a calculation of effective masses (r²SCAN on HSE06's structure, without spin-orbit coupling) run on BaBi2MgO6 in #146 finished: mean hole mass = 3.45 mₑ, density-of-states mass of the electrons = 1.02 mₑ, electron mass in the lightest direction = 0.98 mₑ, electron mass in the heaviest direction = 1.12 mₑ, electrons' distance to the next band at their edge = 3.68 eV, density-of-states mass of the holes = 10.13 mₑ
r²SCAN, averaged at 300 K run on β-NaFeO2-type zinc germanium dinitride finished: mean hole mass = 1.34 mₑ
r²SCAN, averaged at 300 K run on MgGeN2 in I-42d finished: mean hole mass = 1.15 mₑ
r²SCAN+rVV10, averaged at 300 K run on Hg2SiSe4 in #82 finished: mean hole mass = 0.88 mₑ
r²SCAN+D4, averaged at 300 K run on CuHS in #164 finished: mean hole mass = 0.72 mₑ
r²SCAN, averaged at 300 K run on Pb2HfTiO6 in P4mm finished: mean hole mass = 0.61 mₑ
r²SCAN+rVV10, averaged at 300 K run on CsCu3S2 in #164 finished: mean hole mass = 0.92 mₑ
r²SCAN, averaged at 300 K run on CrSeCl in Pmmn finished: mean hole mass = 0.56 mₑ
r²SCAN+rVV10, without spin-orbit coupling, averaged at 300 K run on LiSi6S in #166 finished: mean hole mass = 0.41 mₑ
a calculation of effective masses (r²SCAN on HSE06's structure, without spin-orbit coupling) run on Li5AgAs2 in #115 finished: mean hole mass = 0.33 mₑ, density-of-states mass of the electrons = 0.49 mₑ, electron mass in the lightest direction = 0.25 mₑ, electron mass in the heaviest direction = 0.39 mₑ, electrons' distance to the next band at their edge = 0.38 eV, density-of-states mass of the holes = 0.82 mₑ
a calculation of effective masses (r²SCAN on HSE06's structure, without spin-orbit coupling) run on MgCdSn2O6 in #146 finished: mean hole mass = 2.93 mₑ, density-of-states mass of the electrons = 0.25 mₑ, electron mass in the lightest direction = 0.25 mₑ, electron mass in the heaviest direction = 0.26 mₑ, electrons' distance to the next band at their edge = 3.75 eV, density-of-states mass of the holes = 4.52 mₑ
a calculation of effective masses (r²SCAN on HSE06's structure, without spin-orbit coupling) run on Na2TlAlS4 in #82 finished: mean hole mass = 2.04 mₑ, density-of-states mass of the electrons = 0.45 mₑ, electron mass in the lightest direction = 0.48 mₑ, electron mass in the heaviest direction = 0.49 mₑ, electrons' distance to the next band at their edge = 2.12 eV, density-of-states mass of the holes = 3.51 mₑ
a calculation of effective masses (r²SCAN on HSE06's structure, without spin-orbit coupling) run on AgAuSe in #67 finished: mean hole mass = 0.39 mₑ, density-of-states mass of the electrons = 0.29 mₑ, electron mass in the lightest direction = 0.14 mₑ, electron mass in the heaviest direction = 1.41 mₑ, electrons' distance to the next band at their edge = 1.11 eV, density-of-states mass of the holes = 0.48 mₑ
r²SCAN+rVV10, averaged at 300 K run on TlLaCd3Se5 in #156 finished: mean hole mass = 0.97 mₑ
a calculation of effective masses (r²SCAN on HSE06+D3's structure, without spin-orbit coupling) run on bismuth thiochloride (BiSCl) in #59 finished: mean hole mass = 0.89 mₑ, density-of-states mass of the electrons = 1.16 mₑ, electron mass in the lightest direction = 0.28 mₑ, electron mass in the heaviest direction = 0.78 mₑ, electrons' distance to the next band at their edge = 1.50 eV, density-of-states mass of the holes = 1.48 mₑ
r²SCAN, averaged at 300 K run on Ba2HfS4 in #139 finished: mean hole mass = 1.04 mₑ
r²SCAN+rVV10, averaged at 300 K run on LiCuTeI6 in #146 finished: mean hole mass = 2.03 mₑ
r²SCAN+rVV10, averaged at 300 K run on BaAg2Te2 in Pnma finished: mean hole mass = 0.50 mₑ
a calculation of effective masses (r²SCAN on HSE06+D3's structure, without spin-orbit coupling) run on PdIBr in #14 finished: mean hole mass = 2.04 mₑ, density-of-states mass of the electrons = 3.31 mₑ, electron mass in the lightest direction = 0.58 mₑ, electron mass in the heaviest direction = 3.22 mₑ, electrons' distance to the next band at their edge = 0.11 eV, density-of-states mass of the holes = 4.92 mₑ
a calculation of effective masses (r²SCAN on HSE06+D3's structure, without spin-orbit coupling) run on Si4CH3Cl in #143 finished: mean hole mass = 0.67 mₑ, density-of-states mass of the electrons = 3.30 mₑ, electron mass in the lightest direction = 0.23 mₑ, electrons' distance to the next band at their edge = 0.86 eV, density-of-states mass of the holes = 1.74 mₑ, hole mass in the lightest direction = 0.45 mₑ
r²SCAN+rVV10, averaged at 300 K run on ReAlSi in #8 finished: mean hole mass = 0.32 mₑ
r²SCAN+rVV10, averaged at 300 K run on 1T-stannic selenide finished: mean hole mass = 0.88 mₑ
r²SCAN+D4, averaged at 300 K run on Cu3CdSeI3 in #164 finished: mean hole mass = 3.61 mₑ
r²SCAN, averaged at 300 K run on Mg2SnO4 in Pbam finished: mean hole mass = 1.89 mₑ